DFT results

- GaF₃(011̄2) surface at its five-coordinated site, reaction Ga(OH)2* + F* + H2O(g) → Ga(OH)3* + HF(g) at a top Ga atom (originally bonded to 5 F), 2.01 nm² cell: rev-vdW-DF2//r²SCAN+rVV10 (remark: not checked against measurements) energy of reaction for ligand uptake 0.05 eV
- HfF₄(1̄11), reaction Hf(hfac)3* + F* + Hhfac(g) → Hf(hfac)4* + HF(g) at a top Hf atom (originally bonded to 6 F), 1.78 nm² cell: ωB97M-V//r²SCAN+rVV10 (remark: not checked against measurements; a state may be metastable) energy of reaction for ligand uptake 1.34 eV
- rutile-structured SnO₂(110) after surface fluorination to 9.3 F/nm², reaction Sn* + F* + Zn(C2H5)2(g) → Sn(C2H5)* + ZnF(C2H5)(g) at a top Sn atom (originally bonded to 5 O and 1 F), 1.29 nm² cell: rev-vdW-DF2//r²SCAN+rVV10 (remark: not checked against measurements; a state may be metastable; sensitive to the slab's thickness) energy of reaction for ligand uptake -1.00 eV
- fluorinated (1̄11) facet of m-ZrO₂ carrying 18.0 F per square nanometre, reaction Zr(THF)* + THF(g) → Zr(THF)2* at a top Zr atom (originally bonded to 6 F; already out on the surface, 6.4 Å from its lattice site), in a rebuilt form of the surface, 1.33 nm² cell: RPBE//r²SCAN+rVV10 (remark: not checked against measurements; includes a rearrangement of the surface; the last uptake includes an O atom's return to its site; the surface has many rebuilt forms, and lower ones may exist; the surface is metastable, as it has a lower form) energy of reaction for ligand uptake -0.39 eV
- β-ZrF₄(100) plus one ZrF₄ formula unit, reaction Zr(CF3COO)2* + F* + CF3COOH(g) → Zr(CF3COO)3* + HF(g) at the added Zr atom (originally bonded to 6 F), 1.54 nm² cell: r²SCAN+rVV10 (remark: not checked against measurements) energy of reaction for ligand uptake -0.03 eV